Computed values

formula	space group	system	functional	remark	result	experimental value
Mn2GeSe4	I-42m	-2.4% uniaxial strain parallel to [001]	r²SCAN	doubtful: it relaxed to a cell whose proportions differ from the given one's by over 8%	directionally averaged hole effective mass (harmonic mean) 1.774 m0; highest spin moment of any atom 4.355 μB; orbital moment of the most magnetic element 0.007 μB; elastic strain energy 0.754 meV atom⁻¹; σ_uniaxial (tensile > 0) -0.378 GPa	-
Ag6PNbS8	P-4m2	-	HSE	-	calculated energy gap 2.5 eV	-
Y4PdAu2Zn	R-3m	-	MACE-MPA-0 (machine-learned potential)	-	elastic stiffness c44 30.89 GPa; Poisson's ratio (Voigt–Reuss–Hill average) 0.314; longitudinal acoustic velocity (polycrystalline average) 3.747 km s⁻¹; S-wave velocity of the polycrystalline material 1.949 km s⁻¹; ΘD (elastic) 228.3 K	-
Co5Ni3Pt2	Amm2	-	r²SCAN	-	net magnetization 1.3 Bohr magnetons per atom	-
YCuZnIn2	I4mm	-	PET-OMat-S (machine-learned potential)	-	elastic stiffness c44 30.41 GPa; Poisson's ratio (Voigt–Reuss–Hill average) 0.334; longitudinal acoustic velocity (polycrystalline average) 3.876 km s⁻¹; S-wave velocity of the polycrystalline material 1.936 km s⁻¹; ΘD (elastic) 234.0 K	-
K3TaSeTe3	R3m	+1% uniaxial strain parallel to [0001]	r²SCAN	-	conduction-band effective mass 0.99 m0	-
Cs2Te5	C2/m	-	HSE	-	ρ 4.889 g/cm³; mean NN distance 3.121 Å; unit cell dimension a 12.29 Å; cell parameter along the b axis 9.643 Å; lattice parameter c 5.806 Å; lattice parameter β (conventional cell) 116.8 °	-
ZrNi2Si2	I4/mmm	-	MS1	-	density of electronic states g(E) within roughly 0.2 eV on either side of the Fermi level 0.540 states/eV per atom	-
CsCl-type PdAl	-	-0.5% uniaxial strain parallel to [111]	r2SCAN+rVV10	-	density of electronic states g(E) within roughly 0.2 eV on either side of the Fermi level 0.298 states/eV per atom; ⟨vF⟩ 11.02 10⁵ m/s; elastic strain energy 0.288 meV atom⁻¹; σ_uniaxial (tensile > 0) -1.321 GPa	-
Sr2BiNbO6	C2/m	on the lattice of Ba2BiNbO6	GGA-PBEsol	-	ΘD (elastic) 352.2 K	-
ordered ScW0.5Mo0.5	P4mm	-	MACE-MPA-0 (machine-learned potential)	-	elastic stiffness c44 50.83 GPa; Poisson's ratio (Voigt–Reuss–Hill average) 0.266; longitudinal acoustic velocity (polycrystalline average) 4.471 km s⁻¹; S-wave velocity of the polycrystalline material 2.525 km s⁻¹; ΘD (elastic) 312.3 K	-
cubic perovskite cesium lead chloride	-	under biaxial strain of +1% in the (001) plane	CHGNet 0.3.0 (machine-learned potential)	-	elastic strain energy 1.116 meV atom⁻¹; average in-plane stress (σxx + σyy)/2 (tensile > 0) 0.454 GPa	-
alpha-oxygen	-	+1% uniaxial strain parallel to [010]	PBEsol+SOC	doubtful: a reported test of magnetic order or of stability may not show what is said of it	net magnetization 1.0 Bohr magnetons per atom	-
Ca3Ag4In2	C2/m	+2.4% uniaxial strain parallel to [100]	r²SCAN	-	density of electronic states g(E) within roughly 0.2 eV on either side of the Fermi level 0.545 states/eV per atom; elastic strain energy 1.720 meV atom⁻¹; σ_uniaxial (tensile > 0) 0.790 GPa	-
Co2B3	P63/mmc	-	HSE	-	lowest ω_opt(Γ) (< 0 if imaginary) 155.6 cm⁻¹	-
WCo5	P-62m	-	GGA-PBEsol	-	formation energy per atom 0.0 eV atom⁻¹	-
Nb2Rh2In	I4/mmm	-	HSE12s	doubtful: it relaxed to a cell whose proportions differ from the given one's by over 8%	density of electronic states g(E) within roughly 0.2 eV on either side of the Fermi level 0.460 states/eV per atom	-
MoAl3	P63/mmc	-	TM	-	calculated energy gap 0.0 eV	MoAl3 (phase not stated): band gap = 0 eV (metallic, no gap)
NaZn2AlSe4	I-42m	-	r²SCAN	without LO-TO splitting	highest optical phonon frequency at Γ 361 cm⁻¹	-
Ru2Al2Co	R3m	-	BEEF-vdW	-	net magnetization 0.2 Bohr magnetons per atom	-
Mg2CoCuO6	R3	-	r²SCAN	-	volume 9 Å³/atom	-
Mg2CdSnSe4	Pmmm	-	GGA-PBEsol	-	density of electronic states g(E) within roughly 0.4 eV on either side of the Fermi level 0.096 states/eV per atom; energy relative to the Pmm2 ordering 5.208 meV atom⁻¹	-
Cd3Y4Fe2	P2/m	(010)-layered antiferromagnetic order	vdW-DF-cx	-	density of electronic states g(E) within roughly 0.4 eV on either side of the Fermi level 0.954 states/eV per atom; highest spin moment of any atom 1.057 μB	-
FeCo3Ni2	Cmmm	-	LDA	-	net magnetization 1.4 Bohr magnetons per atom	-
InCuGa2Te4	I-42m	-	r²SCAN	-	formation energy per atom -0.2 eV atom⁻¹	-
C22H24S2	P-1	at 0.5 GPa	r2SCAN+D4	doubtful	conduction-band effective mass 3.32 m0	-
defect pyrochlore TlTaO3	-	-	r²SCAN	-	directionally averaged hole effective mass (harmonic mean) 0.768 m0	-
tin monoxide (SnO)	Pca21	-	rev-vdW-DF2	-	VRH shear modulus G 13.94 GPa; E_Hill 32.39 GPa; Poisson's ratio (Voigt–Reuss–Hill average) 0.162	-
NbFeNi	Pma2	-	GGA-PBEsol	-	bulk elastic modulus 230 GPa	-
Al2GaSe3	C2/m	-	r2SCAN+D3(BJ)	-	formation energy per atom -0.8 eV atom⁻¹	-
PdCo2Pt5Ni2	P2/m	-1% uniaxial strain parallel to [100]	GGA-PBEsol	-	volume 13 Å³/atom	-
BaPbSe3	I4/mcm	-	r²SCAN	-	density of electronic states g(E) within roughly 0.2 eV on either side of the Fermi level 0.080 states/eV per atom	-